Computed values

Nb2Co3Ga (P63/mmc), double counting: fixed, kelvin: 600 by r2SCAN+DMFT at 600 K with a fixed double counting, paramagnetic -> paramagnet's gap by DMFT 0.0 eV, mass enhancement by DMFT 1.36, electronic heat capacity coefficient γ by DMFT, per formula unit 25.6 mJ/(mol K²)
Ag2BeSnTe4 (I-42m) by r²SCAN -> bulk modulus 46 GPa
SD-Li2PO2N by HSE06+D3 -> theoretical band gap 7.92 eV
chalcopyrite magnesium germanium phosphide, (110) surface plane by r2SCAN+rVV10 -> ionization potential 5.68 eV
As2Te2S (R-3m), orbitals: As S Te by r2SCAN+D3 -> share of Te p at the top of a free layer's filled states 49 %, share of As s at the bottom of a free layer's empty states 6 %, share of As p at the bottom of a free layer's empty states 49 %, share of S s at the bottom of a free layer's empty states 7 %, share of S p at the bottom of a free layer's empty states 0.00 %, share of Te s at the bottom of a free layer's empty states 10 %
La3CSb (P4/mbm) by r²SCAN -> theoretical band gap 0.00 eV
ordered Zr2Ge0.125Si0.875 (I422) by r²SCAN -> volume 19.5 Å³ per atom
monoclinic LuAM by r²SCAN -> energy of formation -3.66 eV per atom
Sc2PtSi (Amm2), (110) surface plane by r2SCAN+rVV10 -> surface energy 1.57 J/m²
Sc3Mg4Al (Immm) by GGA-PBEsol -> density 2.50 g/cm³, energy above competing phases 29 meV/atom, states at Fermi level 0.72 per eV per atom
SrCa6O(PO4)4 (R-3m) by r²SCAN -> net moment 0.00 μB per atom
Rb2RuONBr5 (Pnma) by r2SCAN+rVV10 -> net moment 0.00 μB per atom